DFT results

formula, space group, case, theory, ¹⁴N Fermi contact hyperfine constant [MHz], dipolar hyperfine coupling T of ¹⁴N (A∥ = A_iso + 2T) [MHz], ¹⁴N quadrupole coupling constant e²qQ/h [MHz], integrated spin magnetization in the atom's Voronoi volume [electrons]
wurtzite aluminum nitride, P6_3mc, "(Sc_Al–Zr_Al) defect complex, charge -1, spin 1, about Cs symmetry, nucleus: N with 3 Al at 1.87 to 1.89 Å, 1 Sc at 2.13 Å and 1 Zr at 2.71 Å, 2.71 Å from the atom with the most spin", PBEsol on HSE06 geometries, -1.29, 0.57, -1.19, 0.064